First-principles data

ordered In0.5Al1.5O3 in R-3 (same cell size and shape as GaAl3O6) was studied in GGA-PBEsol, where its static k value equals 9.2.
Within GGA-PBE, ordered SrHf0.5Zr0.5O3 in Amm2 (remark: doubtful: it includes the strain energy of another functional's geometry) is found to have a formation energy of -3.32 eV/atom.
Within GGA-PBEsol, YPt4B in P6/mmm is found to have an atomic volume of 15.8 Å^3/atom.
Within SevenNet-l3i5 (machine-learned potential), Sr2HfSi2O8 in P4bm is found to have a formation energy of -3.06 eV/atom.
LiBiHfZrO6 in I-4 was studied in SevenNet-l3i5 (machine-learned potential) (remark: without LO-TO splitting), where its highest phonon wavenumber at q = 0 (without LO–TO splitting) equals 793 1/cm.
Co3Ni2Cu3Al8 in Pmm2 (at 10 GPa) was studied in LDA, where its N(E) within ~0.4 eV of E_F equals 0.386 states/eV per atom and its electron spin polarization in an energy window around E_F equals 1.78 %.
ZnGeN2 in R3m was studied in SevenNet-l3i5 (machine-learned potential), where its Hill-averaged shear modulus G_H equals 72.85 GPa, its Hill-averaged Young's modulus equals 189.3 GPa, its elastic tensor component C11 equals 281.9 GPa, its elastic tensor component C12 equals 125.2 GPa, its elastic tensor component C13 equals 76.34 GPa and its elastic tensor component C33 equals 295.3 GPa.
ordered Cd0.5Zn0.5Se in P63mc ((0001) biaxial strain, ε = -3%) was studied in GGA-PBEsol (remark: without LO-TO splitting), where its highest phonon wavenumber at q = 0 (without LO–TO splitting) equals 242 1/cm.